Computed values

B2GP-PLYP-D3(BJ)//ωB97X-D3(BJ) gives gaseous Nb(OEt)2⁺ (triplet, cation of: diethoxoniobium) (remark: the singlet is spin-contaminated, so the true gap is probably about twice this) a relative electronic energy of the singlet (triplet = 0) of 0.36 eV.
PBE0-D3(BJ)//ωB97X-D3(BJ) predicts that gaseous Ti(C5Me5)⁻ (triplet, anion of: (pentamethylcyclopentadienyl)titanium) (remark: the singlet is spin-contaminated, so the true gap is probably about twice this; a ground state's spin is unsure) has a relative electronic energy of the singlet (triplet = 0) of 0.33 eV.
B2GP-PLYP-D3(BJ)//ωB97X-D3(BJ) predicts that gaseous WH5⁻ (triplet, anion of: tungsten pentahydride) (remark: the singlet is spin-contaminated, so the true gap is probably about twice this) has a relative electronic energy of the singlet (triplet = 0) of 0.24 eV.
B2GP-PLYP-D3(BJ)//ωB97X-D3(BJ) gives gaseous FeF(CO)2⁻ (triplet, anion of: dicarbonylfluoroiron) (remark: the singlet is spin-contaminated, so the true gap may differ much) a relative electronic energy of the singlet (triplet = 0) of 0.66 eV.
PBE0-D3(BJ)//ωB97X-D3(BJ) predicts that gaseous MoCl5(NMe3)⁻ (triplet, anion of: pentachloro(trimethylamine)molybdenum) (remark: the singlet is spin-contaminated, so the true gap is probably about twice this) has a relative electronic energy of the singlet (triplet = 0) of 0.36 eV.
r2SCAN-D4//ωB97X-D3(BJ) predicts that gaseous RuH⁻ (triplet, anion of: ruthenium monohydride) (remark: the singlet is spin-contaminated, so the true gap is probably about twice this) has a relative electronic energy of the singlet (triplet = 0) of 0.46 eV.
r2SCAN-D4//ωB97X-D3(BJ) predicts that gaseous Ru(dmpd)⁻ (triplet, anion of: (2,4-dimethylpentadienyl)ruthenium) (remark: the singlet is spin-contaminated, so the true gap is probably about twice this) has a relative electronic energy of the singlet (triplet = 0) of 0.28 eV.
B2GP-PLYP-D3(BJ)//ωB97X-D3(BJ) gives gaseous SO (name: sulfur monoxide) (remark: the singlet is spin-contaminated, so the true gap is probably about twice this) a relative electronic energy of the singlet (triplet = 0) of 0.33 eV.
B2GP-PLYP-D3(BJ)//ωB97X-D3(BJ) gives gaseous Nb(NtBu)H2⁻ (triplet, anion of: (tert-butylimido)dihydridoniobium) (remark: the singlet is spin-contaminated, so the true gap is probably about twice this) a relative electronic energy of the singlet (triplet = 0) of 0.17 eV.
r2SCAN-D4//ωB97X-D3(BJ) predicts that gaseous WCp(CO)⁺ (triplet, cation of: carbonyl(cyclopentadienyl)tungsten) (remark: the singlet is spin-contaminated, so the true gap is probably about twice this) has a relative electronic energy of the singlet (triplet = 0) of 0.31 eV.
PBE0-D3(BJ)//ωB97X-D3(BJ) predicts that gaseous NiF(acac) (name: (acetylacetonato)fluoronickel) (remark: the singlet is spin-contaminated, so the true gap may differ much) has a relative electronic energy of the singlet (triplet = 0) of 0.38 eV.
ωB97M-V//ωB97X-D3(BJ) gives gaseous Nb(O)H2⁻ (triplet, anion of: dihydridooxoniobium) (remark: the singlet is spin-contaminated, so the true gap is probably about twice this) a relative electronic energy of the singlet (triplet = 0) of 0.22 eV.
ωB97M-V//ωB97X-D3(BJ) gives gaseous TiF(OH) (name: fluoro(hydroxo)titanium) (remark: the singlet is spin-contaminated, so the true gap is probably about twice this) a relative electronic energy of the singlet (triplet = 0) of 0.32 eV.
r2SCAN-D4//ωB97X-D3(BJ) predicts that gaseous TaH2F (name: fluorodihydridotantalum) (remark: the singlet is spin-contaminated, so the true gap is probably about twice this) has a relative electronic energy of the singlet (triplet = 0) of 0.13 eV.
ωB97M-V//ωB97X-D3(BJ) gives gaseous MoO(NMe2)⁻ (triplet, anion of: (dimethylamido)oxomolybdenum) (remark: the singlet is spin-contaminated, so the true gap is probably about twice this) a relative electronic energy of the singlet (triplet = 0) of 0.36 eV.
B2GP-PLYP-D3(BJ)//ωB97X-D3(BJ) gives gaseous WCp(CO)2⁻ (triplet, anion of: dicarbonyl(cyclopentadienyl)tungsten) (remark: a ground state's spin is unsure) a relative electronic energy of the singlet (triplet = 0) of -0.20 eV.
r2SCAN-D4//ωB97X-D3(BJ) gives gaseous Se(OMe)⁺ (triplet, cation of: methoxoselenium) (remark: the singlet is spin-contaminated, so the true gap is probably about twice this) a relative electronic energy of the singlet (triplet = 0) of 0.27 eV.
ωB97M-V//ωB97X-D3(BJ) gives gaseous MoI3⁺ (triplet, cation of: molybdenum triiodide) (remark: the singlet is spin-contaminated, so the true gap may differ much) a relative electronic energy of the singlet (triplet = 0) of 0.25 eV.
B2GP-PLYP-D3(BJ)//ωB97X-D3(BJ) gives gaseous FeH(CO)3⁺ (triplet, cation of: tricarbonylhydridoiron) (remark: the singlet is spin-contaminated, so the true gap is probably about twice this) a relative electronic energy of the singlet (triplet = 0) of 0.55 eV.
ωB97M-V//ωB97X-D3(BJ) predicts that gaseous RhOI2⁺ (triplet, rearranged, cation of: diiodooxorhodium) (remark: the singlet is spin-contaminated, so the true gap is probably about twice this) has a relative electronic energy of the singlet (triplet = 0) of 0.35 eV.
B2GP-PLYP-D3(BJ)//ωB97X-D3(BJ) gives gaseous MoO2 (name: molybdenum dioxide) (remark: the singlet is spin-contaminated, so the true gap is probably about twice this) a relative electronic energy of the singlet (triplet = 0) of 0.25 eV.
r2SCAN-D4//ωB97X-D3(BJ) gives gaseous NbS2⁻ (triplet, anion of: niobium disulfide) (remark: the singlet is spin-contaminated, so the true gap is probably about twice this) a relative electronic energy of the singlet (triplet = 0) of 0.14 eV.
B2GP-PLYP-D3(BJ)//ωB97X-D3(BJ) gives gaseous WMe5⁻ (triplet, anion of: pentamethyltungsten) (remark: the singlet is spin-contaminated, so the true gap is probably about twice this) a relative electronic energy of the singlet (triplet = 0) of 0.37 eV.
ωB97M-V//ωB97X-D3(BJ) predicts that gaseous IrHF⁺ (triplet, cation of: fluorohydridoiridium) (remark: the singlet is spin-contaminated, so the true gap is probably about twice this) has a relative electronic energy of the singlet (triplet = 0) of 0.30 eV.
B2GP-PLYP-D3(BJ)//ωB97X-D3(BJ) predicts that gaseous RuO2Br⁺ (triplet, cation of: bromodioxoruthenium) (remark: the singlet is spin-contaminated, so the true gap may differ much; a ground state's spin is unsure) has a relative electronic energy of the singlet (triplet = 0) of 1.14 eV.
PBE0-D3(BJ)//ωB97X-D3(BJ) predicts that gaseous Ti(O)H⁻ (triplet, anion of: hydridooxotitanium) (remark: the singlet is spin-contaminated, so the true gap is probably about twice this) has a relative electronic energy of the singlet (triplet = 0) of 0.11 eV.
B2GP-PLYP-D3(BJ)//ωB97X-D3(BJ) predicts that gaseous WCl2(OH)⁻ (triplet, anion of: dichloro(hydroxo)tungsten) (remark: the singlet is spin-contaminated, so the true gap is probably about twice this; a ground state's spin is unsure) has a relative electronic energy of the singlet (triplet = 0) of 0.39 eV.
r2SCAN-D4//ωB97X-D3(BJ) gives gaseous MoCl4I⁻ (triplet, anion of: tetrachloroiodomolybdenum) (remark: the singlet is spin-contaminated, so the true gap is probably about twice this) a relative electronic energy of the singlet (triplet = 0) of 0.37 eV.
B2GP-PLYP-D3(BJ)//ωB97X-D3(BJ) gives gaseous Zr(OiPr)⁺ (triplet, cation of: isopropoxozirconium) (remark: the singlet is spin-contaminated, so the true gap is probably about twice this) a relative electronic energy of the singlet (triplet = 0) of 0.21 eV.
ωB97M-V//ωB97X-D3(BJ) predicts that gaseous SiBr⁻ (triplet, anion of: bromosilylidyne radical) (remark: the singlet is spin-contaminated, so the true gap is probably about twice this) has a relative electronic energy of the singlet (triplet = 0) of 0.29 eV.
PBE0-D3(BJ)//ωB97X-D3(BJ) predicts that gaseous MoF2(NH2)⁻ (triplet, anion of: amidodifluoromolybdenum) (remark: the singlet is spin-contaminated, so the true gap is probably about twice this; a ground state's spin is unsure) has a relative electronic energy of the singlet (triplet = 0) of 0.33 eV.
ωB97M-V//ωB97X-D3(BJ) predicts that gaseous ZrHF (name: fluorohydridozirconium) (remark: the singlet is spin-contaminated, so the true gap is probably about twice this) has a relative electronic energy of the singlet (triplet = 0) of 0.13 eV.